HSE06 predicts that a N vacancy defect in C$_{17}$H$_{16}$N$_2$ [No. 2] (site 2i at 0.17 0.87 0.19) has a (+1/0) donor level above the valence band of 0.36 eV, a (+1/0) donor level below the conduction band of 3.22 eV, a (0/-1) acceptor level above the valence band of 3.14 eV and a (0/-1) acceptor level below the conduction band of 0.44 eV.
HSE06 predicts that an O vacancy defect adjacent to Mg replacing Ti in rutile TiO$_2$ [No. 136] (remark: sensitive to the host's soft mode) has a (0/-1) acceptor level above the valence band of 3.14 eV and a (0/-1) acceptor level below the conduction band of 0.24 eV.
r2SCAN with HSE06 band edges gives a N vacancy defect in beta-SrCN$_2$ a (+1/0) donor level above the valence band of 3.57 eV, a (+1/0) donor level below the conduction band of 0.81 eV, a (0/-1) acceptor level above the valence band of 4.26 eV and a (0/-1) acceptor level below the conduction band of 0.12 eV.
r2SCAN with HSE06 band edges gives Cd replacing Ag in Cu$_3$Ag$_3$P$_2$S$_8$ [No. 1] (site 1a at 0.01 0.47 0.74) (remark: further charges may be stable) a (+1/-1) transition level above the valence band of 1.91 eV and a (+1/-1) transition level below the conduction band of 0.42 eV.
r2SCAN with HSE06 band edges predicts that Al on Ge's site in Zr3GeO8 [I-42m] has a (+1/-1) transition level above the valence band of 0.95 eV and a (+1/-1) transition level below the conduction band of 4.77 eV.
r²SCAN gives Zr replacing Si adjacent to C replacing O in α-quartz SiO$_2$ [No. 154] (remark: C_O–Zr_Si(+3) has rearranged away from the named sites; C_O–Zr_Si(+3) may not be converged; C_O–Zr_Si(+2) may not be converged) a (+3/+2) triple donor level above the valence band of 0.25 eV.
r²SCAN predicts that a Hf vacancy defect adjacent to W replacing Hf in monoclinic HfO$_2$ [No. 14] (remark: W_Hf–v_Hf can rearrange into a lower defect) has a (-2/-3) triple acceptor level above the valence band of 3.31 eV.
HSE06 predicts that S replacing O in ZrP$_2$O$_7$ [No. 58] (site 8h at 0.2 0.93 0.27) (remark: The perfect crystal gains by a distortion that a defect or a carrier set off in another calculation, so it is probably unstable at 0 K, and these numbers are for the undistorted form) has a (+2/+1) double donor level above the valence band of 0.62 eV, a (+2/+1) double donor level below the conduction band of 5.45 eV, a (+1/0) donor level above the valence band of 1.44 eV, a (+1/0) donor level below the conduction band of 4.63 eV, a (0/-1) acceptor level above the valence band of 5.94 eV and a (0/-1) acceptor level below the conduction band of 0.13 eV.
r2SCAN+rVV10 with HSE06 band edges gives Nd replacing Sr in rock-salt SrSe [No. 225] (remark: further charges may be stable; 4f levels left out) a (+1/0) donor level above the valence band of 3.02 eV and a (+1/0) donor level below the conduction band of 0.05 eV.
HSE06 predicts that Ti replacing Al in Al$_2$Ru$_3$Si$_3$ [No. 2] (site 2i at 0.42 0.67 0.06) (remark: further charges may be stable) has a (+1/0) donor level above the valence band of 0.09 eV and a (+1/0) donor level below the conduction band of 0.52 eV.
r2SCAN with HSE06 band edges predicts that a F self-interstitial in TaSrF$_7$ [No. 11] (remark: further charges may be stable) has a (0/-1) acceptor level above the valence band of 3.16 eV and a (0/-1) acceptor level below the conduction band of 4.69 eV.
r2SCAN with HSE06 band edges gives H at an interstitial site in cubic perovskite SrSiO$_3$ (remark: further charges may be stable) a (+1/-1) transition level above the valence band of 4.20 eV and a (+1/-1) transition level below the conduction band of 0.51 eV.
DD-RSH-CAM predicts that a Ge vacancy defect in Ca$_7$LiGe$_3$H$_3$ [No. 62] (site 4c at 0.39 0.25 0.42) (remark: further charges may be stable) has a (+3/+2) triple donor level above the valence band of 0.05 eV, a (+3/+2) triple donor level below the conduction band of 1.19 eV, a (+2/+1) double donor level above the valence band of 1.19 eV, a (+2/+1) double donor level below the conduction band of 0.05 eV, a (+1/0) donor level above the valence band of 1.23 eV and a (+1/0) donor level below the conduction band of 0.01 eV.
HSE06 gives an As vacancy defect in Al$_3$CuAs$_2$Se$_2$ [No. 115] (remark: further charges may be stable) a (+1/-1) transition level above the valence band of 0.84 eV, a (+1/-1) transition level below the conduction band of 1.19 eV, a (-1/-2) double acceptor level above the valence band of 1.97 eV, a (-1/-2) double acceptor level below the conduction band of 0.06 eV, a (-2/-3) triple acceptor level above the valence band of 2.02 eV and a (-2/-3) triple acceptor level below the conduction band of 0.01 eV.
HSE06 predicts that Mg replacing Hf adjacent to Al replacing Hf in ZrHfO$_4$ [No. 7] (an ordered alloy) (remark: the host may rearrange around Al_Hf–Mg_Hf(+1); a lower state of Al_Hf–Mg_Hf(+1) may be missing; the host may rearrange around Al_Hf–Mg_Hf(0)) has a (+1/0) donor level above the valence band of 0.77 eV and a (+1/0) donor level below the conduction band of 4.81 eV.
r2SCAN with HSE06 band edges predicts that Mn on Mg's site in Sr2MgWO6 [I4/m] (remark: further charges may be stable) has a (+2/+1) double donor level above the valence band of 2.70 eV, a (+2/+1) double donor level below the conduction band of 1.75 eV, a (+1/0) donor level above the valence band of 2.98 eV and a (+1/0) donor level below the conduction band of 1.47 eV.
HSE06 predicts that a P vacancy defect in Sr$_3$BO$_3$P [No. 194] has a (+2/+1) double donor level above the valence band of 0.88 eV, a (+2/+1) double donor level below the conduction band of 2.03 eV, a (+1/0) donor level above the valence band of 2.64 eV and a (+1/0) donor level below the conduction band of 0.27 eV.
r2SCAN with HSE06 band edges predicts that a Ga vacancy defect in AlGa$_2$N$_3$ [No. 44] has a (+3/+1) transition level above the valence band of 0.66 eV, a (+3/+1) transition level below the conduction band of 3.11 eV, a (+1/0) donor level above the valence band of 0.82 eV, a (+1/0) donor level below the conduction band of 2.95 eV, a (0/-1) acceptor level above the valence band of 1.84 eV and a (0/-1) acceptor level below the conduction band of 1.93 eV.
HSE06 gives an As self-interstitial in CuAu-I ordered GaInAs$_2$ a (+1/0) donor level above the valence band of 0.70 eV and a (+1/0) donor level below the conduction band of 0.00 eV.
HSE06 gives a H vacancy defect in C$_{12}$H$_{12}$CdCl$_2$N$_2$O$_2$ [No. 2] (site 2i at 0.08 0.91 0.7) a (+1/0) donor level above the valence band of 2.50 eV, a (+1/0) donor level below the conduction band of 1.14 eV, a (0/-1) acceptor level above the valence band of 2.58 eV and a (0/-1) acceptor level below the conduction band of 1.07 eV.
HSE06 predicts that a S-on-Zn antisite in Zn$_3$MgS$_4$ [No. 215] has a (+2/+1) double donor level above the valence band of 0.12 eV, a (+2/+1) double donor level below the conduction band of 3.45 eV, a (+1/0) donor level above the valence band of 0.81 eV, a (+1/0) donor level below the conduction band of 2.76 eV, a (0/-1) acceptor level above the valence band of 2.15 eV and a (0/-1) acceptor level below the conduction band of 1.42 eV.
DD-RSH-CAM predicts that Si replacing Ga in Ga$_2$Sr$_3$P$_4$ [No. 15] has a (+1/0) donor level above the valence band of 1.65 eV, a (+1/0) donor level below the conduction band of 0.29 eV, a (0/-1) acceptor level above the valence band of 1.72 eV and a (0/-1) acceptor level below the conduction band of 0.22 eV.
r2SCAN with HSE06 band edges gives Ge replacing B in Pb$_6$B$_{10}$O$_{21}$ [No. 2] (site 2i at 0.44 0.57 0.8) a (+1/-1) transition level above the valence band of 2.37 eV, a (+1/-1) transition level below the conduction band of 1.99 eV, a (-1/-2) double acceptor level above the valence band of 4.12 eV, a (-1/-2) double acceptor level below the conduction band of 0.24 eV, a (-2/-3) triple acceptor level above the valence band of 4.33 eV and a (-2/-3) triple acceptor level below the conduction band of 0.03 eV.
DD-RSH-CAM predicts that a Sn self-interstitial in Sn$_3$Ba$_4$O$_{10}$ [No. 139] (remark: further charges may be stable) has a (+4/+2) transition level above the valence band of 2.76 eV, a (+4/+2) transition level below the conduction band of 1.65 eV, a (+2/-1) transition level above the valence band of 4.20 eV and a (+2/-1) transition level below the conduction band of 0.21 eV.